| Compound | System | Functional | Remark | Result |
|---|---|---|---|---|
| gas-phase abstraction Sc(MeCp)3 + OH → Sc(cyclo[C(CH2)CHCHCHCH])(MeCp)2 + H2O | - | ωB97X-D3(BJ) | - | reaction entropy ΔS_r (298 K, 1 bar) 6.4 J/(mol K); reaction zero-point energy change ΔE_ZPE -0.3 kJ/mol |
| gas-phase reaction RhH(PF3)4 + NH3 → Rh(NH2)(PF3)4 + H2 | - | PBE0-D3(BJ) | not checked against measurements; a species has a lower, rearranged form | ΔrS(298 K, 1 bar) 8 J/(mol K) |
| the gas-phase protolysis NiCl2 + PH3 → Ni(PH2)Cl + HCl | - | ωB97X-D3(BJ) | - | reaction entropy ΔS_r (298 K, 1 bar) 20.1 J/(mol K); reaction zero-point energy change ΔE_ZPE -5.2 kJ/mol |
| homogeneous gas-phase protolytic reaction between Al(C₂H₅)₂(OH) and H₂O producing Al(C₂H₅)(OH)₂ and C₂H₆ | - | ωB97X-D3(BJ) | - | reaction entropy ΔS_r (298 K, 1 bar) -6.0 J/(mol K); reaction zero-point energy change ΔE_ZPE 7.0 kJ/mol |
| the gas-phase ligand exchange SnHCl + BH3 → SnH2 + BH2Cl | - | ωB97X-D3(BJ) | - | reaction entropy ΔS_r (298 K, 1 bar) 2.0 J/(mol K); reaction zero-point energy change ΔE_ZPE -3.6 kJ/mol |
| gas-phase protolysis Pt(MeCp)(CH3)3 + HI → Pt(CH₃)₃I + MeCpH | MeCpH: 1-methylcyclopentadiene | ωB97X-D3(BJ) | - | reaction entropy ΔS_r (298 K, 1 bar) 49.1 J/(mol K) |
| Al(C₂H₄)(C₂H₅)₂ + HCl abstraction channel of the gas-phase Cl + Al(C₂H₅)₃ reaction | - | ωB97X-D3(BJ) | - | reaction entropy ΔS_r (298 K, 1 bar) 16.6 J/(mol K); reaction zero-point energy change ΔE_ZPE -14.0 kJ/mol |
| gas-phase reaction MoCl5(AsH3) → MoCl5 + AsH3 | - | PBE0-D3(BJ) | this method missed its lab check | ΔrS(298 K, 1 bar) 145 J/(mol K) |
| gas-phase reaction of Ir(C₂H₄)(acac) with CH₃OH to give IrH(C₂H₄)(CH₃O)(acac) | acac: acetylacetonate | ωB97X-D3(BJ) | - | reaction entropy ΔS_r (298 K, 1 bar) -173.1 J/(mol K); reaction zero-point energy change ΔE_ZPE 2.3 kJ/mol |
| gas-phase reaction W(CO)5(PF3) → W(CO)5 + PF3 | - | PBE0-D3(BJ) | this method missed its lab check | ΔrS(298 K, 1 bar) 170 J/(mol K) |
| homogeneous gas-phase protolytic reaction between TiF₄ and CH₃CH₂OH producing Ti(CH₃CH₂O)F₃ and HF | - | ωB97X-D3(BJ) | - | reaction entropy ΔS_r (298 K, 1 bar) 4.3 J/(mol K); reaction zero-point energy change ΔE_ZPE -6.8 kJ/mol |
| homogeneous gas-phase protolytic reaction between Hf(NH₂)Cl₃ and NH₃ producing Hf(NH₂)₂Cl₂ and HCl | - | ωB97X-D3(BJ) | - | reaction entropy ΔS_r (298 K, 1 bar) -14.8 J/(mol K); reaction zero-point energy change ΔE_ZPE -10.1 kJ/mol |
| the gas-phase abstraction MoHCp(CO)3 + Cl → MoCp(CO)3 + HCl | - | ωB97X-D3(BJ) | - | reaction entropy ΔS_r (298 K, 1 bar) 36.9 J/(mol K); reaction zero-point energy change ΔE_ZPE -3.9 kJ/mol |
| gas-phase protolysis Ta(N(CH3)2)5 + CH3CH(CH3)OH → Ta(CH3CH(CH3)O)(N(CH3)2)4 + HN(CH3)2 | - | ωB97X-D3(BJ) | - | reaction entropy ΔS_r (298 K, 1 bar) 1.3 J/(mol K); reaction zero-point energy change ΔE_ZPE 1.5 kJ/mol |
| homogeneous gas-phase protolytic reaction between AlH(CH₃)Cl and HCl producing AlHCl₂ and CH₄ | - | ωB97X-D3(BJ) | - | reaction entropy ΔS_r (298 K, 1 bar) -19.9 J/(mol K); reaction zero-point energy change ΔE_ZPE 11.1 kJ/mol |
| the gas-phase silylation MoOCl3 + Si2Cl6 → MoO(SiCl3)Cl2 + SiCl4 | - | ωB97X-D3(BJ) | - | reaction entropy ΔS_r (298 K, 1 bar) -14.6 J/(mol K); reaction zero-point energy change ΔE_ZPE 1.0 kJ/mol |
| the gas-phase abstraction Ru(EtCp)(dmpd) + F → Ru(CH3C(CH2)CHC(CH2)CH2)(EtCp) + HF | dmpd: 2,4-dimethylpentadienyl | ωB97X-D3(BJ) | - | reaction entropy ΔS_r (298 K, 1 bar) 24.8 J/(mol K); reaction zero-point energy change ΔE_ZPE -12.1 kJ/mol |
| the gas-phase protolysis NiCp2 + CH3SH → Ni(CH3S)Cp + CpH | - | ωB97X-D3(BJ) | - | reaction entropy ΔS_r (298 K, 1 bar) 35.1 J/(mol K); reaction zero-point energy change ΔE_ZPE 5.7 kJ/mol |
| homogeneous gas-phase protolytic reaction between WCl₄I₂ and HI producing WCl₃I₃ and HCl | - | ωB97X-D3(BJ) | - | reaction entropy ΔS_r (298 K, 1 bar) 10.4 J/(mol K); reaction zero-point energy change ΔE_ZPE 1.7 kJ/mol |
| the gas-phase protolysis TiCpCl3 + N2H4 → Ti(NH2NH)CpCl2 + HCl | - | ωB97X-D3(BJ) | - | reaction entropy ΔS_r (298 K, 1 bar) -42.4 J/(mol K); reaction zero-point energy change ΔE_ZPE -11.2 kJ/mol |
| gas-phase abstraction reaction of SiCl(CH₃)₃ with GeH₃ to give Si(CH₃)₃ and GeH₃Cl | - | ωB97X-D3(BJ) | - | reaction entropy ΔS_r (298 K, 1 bar) 8.9 J/(mol K); reaction zero-point energy change ΔE_ZPE 4.5 kJ/mol |
| gas-phase ligand exchange between HfF₄ and Al(N(CH₃)₂)3 to form Hf(N(CH₃)₂)F₃ and Al(N(CH₃)₂)2F | - | ωB97X-D3(BJ) | - | reaction entropy ΔS_r (298 K, 1 bar) 42.2 J/(mol K); reaction zero-point energy change ΔE_ZPE -0.6 kJ/mol |
| gas-phase abstraction reaction of ScCl₃ with GeH₃ to give ScCl₂ and GeH₃Cl | - | ωB97X-D3(BJ) | - | reaction entropy ΔS_r (298 K, 1 bar) -8.0 J/(mol K); reaction zero-point energy change ΔE_ZPE 7.5 kJ/mol |
| gas-phase ligand exchange MoO2(acac)2 + Al(CH3)3 → MoO2(acac)(CH3) + Al(acac)(CH3)2 | acac: acetylacetonate | ωB97X-D3(BJ) | - | reaction entropy ΔS_r (298 K, 1 bar) 6.6 J/(mol K); reaction zero-point energy change ΔE_ZPE 5.6 kJ/mol |